Si on C's site near the interface of nitrided SiO2 on the polar faces of 4H-SiC, 3.1 Å into the 4H-SiC from interface 2, the C face, (000-1), of 4H-SiC against nitrided SiO2, at a site bonded to 4 Si by HISS (remark: one site in one model; not converged with the cell's size; the same calculation in HSE06 missed its lab check) => thermodynamic transition level ε(+1/0) relative to the 4H-SiC valence band maximum 0.70 eV
O at an interstitial site near the interface between (0001)-oriented 4H-SiC and its Al₂O₃ overlayer, 0.4 Å into the amorphous Al2O3 from interface 2, the C face, (000-1), of 4H-SiC against Al2O3, bonded to 1 C + 2 Si at charge +2, bonded to 1 Al + 1 C at charge -2 by HSE06 (remark: one site in one model; one charge is only metastable; this method missed its lab check) => thermodynamic transition level ε(+1/0) relative to the 4H-SiC valence band maximum -0.43 eV, +1/0 ionization level below the CBM of 4H-SiC 3.56 eV, +1/0 CTL referenced to the VBM of amorphous Al₂O₃ 1.98 eV, Ec − E(+1/0), amorphous Al₂O₃ 3.46 eV